Simulation summary

NbPtS3Se (Pm)
functional: r2SCAN+D3(BJ)
density of electronic states g(E) within roughly 0.4 eV on either side of the Fermi level: 0.429 states/eV per atom

Ba4Al (I4/m)
functional: DFT-PBEsol
atomic volume: 47.4 Å³/atom

HfZrSSe3 (Cm), nanosheet, 3 layers thick
functional: r2SCAN+D3(BJ)
remark: doubtful
ionization energy: 6.06 eV

Sr4CaS5 (I4/mmm), (100) slab, 8.4 Å thick
functional: DFT-PBEsol
ionization energy: 4.24 eV

Ta2NbGa2 (P4/mbm), (100) slab, 6.8 Å thick
functional: SevenNet-l3i5 (machine-learned potential)
surface energy σ: 2.46 J/m2

Cu4Bi4Hf2O8SeS3 (Amm2)
functional: DFT-r2SCAN
formation enthalpy: -1.57 eV per atom

Ag2AlTeSe4 (P1), Ge substituting for Al, 1 in 4
functional: DFT-r2SCAN
energy of substitution: 1.24 eV

CoAgAl2 (Fm-3m), neutral Ag vacancy, 32-atom cell, from the pure elements
functional: DFT-r2SCAN
defect formation energy: -1.29 eV

Ca4MgTe4S (Immm)
functional: DFT-HSE06
remark: doubtful: it includes the strain energy of another functional's geometry
formation enthalpy: -1.71 eV per atom

Ba2AlSiP (P21/m)
functional: DFT-HSE06
cell length a: 7.953 Å
unit-cell edge length b: 4.344 Å
c lattice constant: 9.836 Å
ρ: 3.687 g/cm³
mean distance to the closest neighbouring atom: 2.666 Å
conventional unit-cell parameter β: 107.0 °

MnNi3 (I4/mmm), (100) slab, 3.5 Å thick
functional: PBEsol+SOC
remark: not the ground state
total magnetic moment per atom: 1.48 Bohr magnetons per atom

HfZr2PtAu2Al3 (Amm2), In substituting for Au, 1 in 8
functional: DFT-r2SCAN
energy of substitution: 1.22 eV

Sc4Rh2CuZn (R-3m)
functional: DFT-HSE06
density of electronic states g(E) within roughly 0.2 eV on either side of the Fermi level: 0.537 states/eV per atom

NbCo2Cu (Fm-3m)
functional: DFT-PBEsol
formation enthalpy: -0.09 eV per atom

RhPdCu6 (P4/mmm), neutral Rh antisite on the Cu site (Rh_Cu) (next to 8 Cu, 2 Pd and 2 Rh), 32 atoms per supercell, pure elements as reference
functional: DFT-PBEsol
defect formation energy: 0.41 eV

La2Fe3 (P-3m1), (10-10) slab, 10.5 Å thick
functional: DFT-HSE06
total magnetic moment per atom: 1.24 Bohr magnetons per atom

Fe2Ge (I4/mmm), (100) slab, 7.6 Å thick
functional: HISS
total magnetic moment per atom: 1.99 Bohr magnetons per atom

Ni4Al (Imma), (001) surface, 17.8 Å film
functional: DFT-PBEsol
workfunction: 4.40 eV

WRuCuNi (Pmmm)
functional: HSEsol
density of electronic states g(E) within roughly 0.4 eV on either side of the Fermi level: 0.492 states/eV per atom
G_Hill: 96.39 GPa
E_Hill: 259.7 GPa
ν_VRH: 0.347
longitudinal sound speed in the polycrystalline material: 5.504 km/s
transverse elastic wave velocity in the polycrystal: 2.665 km/s

TaNiAl2 (P4/mmm)
functional: DFT-PBEsol
formation enthalpy: -0.46 eV per atom

In3B2P2As3 (Cm)
functional: BLYP
density of electronic states g(E) within roughly 0.4 eV on either side of the Fermi level: 0.050 states/eV per atom

V2Pt3 (I4/mmm), neutral Pt antisite on the vanadium site (Pt_V), periodic cell with 25 atoms
functional: DFT-HSE06
density of electronic states g(E) within roughly 0.4 eV on either side of the Fermi level: 0.605 states/eV per atom

delafossite YCuO2 (R-3m), Bi substituting for Cu, 1 in 13
functional: r2SCAN+rVV10
net spin magnetization integrated over the cell: 2 μ_B
largest on-site spin moment: 0.257 μ_B

BaYNO (Pca21), (100) surface, 3.6 Å film
functional: DFT-PBEsol
computed minimum direct band gap: 1.038 eV

MgScTiS4 (Imma)
functional: r2SCAN+D3(BJ)
density of electronic states g(E) within roughly 0.4 eV on either side of the Fermi level: 0.246 states/eV per atom
spin polarization near EF: 94.22 %
largest on-site spin moment: 0.842 μ_B

NdIr2Ge2 (P4/nmm)
functional: DFT-r2SCAN
remark: doubtful: the cell isn't fully relaxed
atomic volume: 18.3 Å³/atom

TaMn2S6 (C2/m), nanosheet, 2 layers thick
functional: DFT-HSE06
remark: doubtful
workfunction: 5.40 eV

WMoGe2Si2 (Amm2)
functional: SCAN+rVV10
density of electronic states g(E) within roughly 0.4 eV on either side of the Fermi level: 0.149 states/eV per atom

TiNbGaAl (Pmmm), Ge on the Ga site (Ge_Ga), 1-in-8 replacement
functional: N12
density of electronic states g(E) within roughly 0.4 eV on either side of the Fermi level: 0.577 states/eV per atom

TiNb2Mo (Fm-3m), (110) slab, 4.5 Å thick
functional: HISS
workfunction: 4.41 eV

PdGeBi (C2/m)
functional: DFT-HSE06
computed energy gap: 0.00 eV

Ca2Pt3PdSi4 (C222), neutral Pd antisite on the Ca site (Pd_Ca), 30 atoms per supercell, pure elements as reference
functional: DFT-r2SCAN
remark: doubtful
defect formation energy: 2.78 eV